{"formula": "kesterite Ag₂ZnSnTe₄", "case": "+2.25% biaxial strain parallel to (001)", "xc": "HSEsol", "calculated lowest direct bandgap [eV]": 0.811, "E(ε) − E(0) [meV atom⁻¹]": 4.551, "direction-averaged in-plane stress σ_ip (positive for tension) [GPa]": 1.021}
{"formula": "As₂SSe₂", "sg": "C2/m, monoclinic", "xc": "r2SCAN+D3(BJ)", "average electron effective mass [m_e]": 0.17}
{"formula": "lithium strontium antimonide (Li₄SrSb₂)", "sg": "R-3m, rhombohedral", "case": "shear strain of +3% between the [1-100] and [0001] directions", "xc": "HSE06", "mean NN distance [Å]": 2.851, "distance from antimony to the closest atom in its first coordination shell [Å]": 2.722, "largest Sb–ligand distance in the first coordination shell [Å]": 3.040}
{"formula": "CdAlAsSe", "sg": "R3m", "case": "-1% biaxial strain in the (0001) plane", "xc": "SCAN", "cell volume per atom [Å³ per atom]": 25.0}